r2SCAN meta-GGA predicts that HfTiC2 (R-3m) has a ρλ product of 25.1 10⁻¹⁶ Ω m², a best-axis ρλ product of 23.4 10⁻¹⁶ Ω m², a ρλ along the worst axis of 26.0 10⁻¹⁶ Ω m² and a degree of current spin polarization (negative when minority-spin dominated) of 0.00 %.
r²SCAN+rVV10 predicts that Cu2MgSSe3Si (Pmn21) (elements: metals) has a minimum swap energy ΔE_swap over pairs of unlike atoms of 0.28 eV.
the study of a defect (r²SCAN, against HSE06's band edges) predicts that the point defect N_i in Al2InP3 (Cc) has a mid-gap defect formation energy in the most favourable chemical-potential limit of 3.07 eV and an interstitial E_f at EF = Eg/2 (elemental chemical potential) of 1.30 eV.
r2SCAN meta-GGA predicts that Mg2As2O7·2H2O (P21/c) has a density of 3.30 g cm⁻³, a ΔE vs. competing phases of -2 meV per atom and an atomization energy per atom of 4.30 eV/atom. Experiment gives MgHAsO4(H2O)0.5 (alloy, monoclinic) a density of 3.155 g/cm³ (288 K, synthetic, specific gravity).